Calculated properties

We ran DFT-PBEsol on MnNb$_{6}$O$_{4}$ in #123 and found that its bulk elastic modulus is 214 GPa.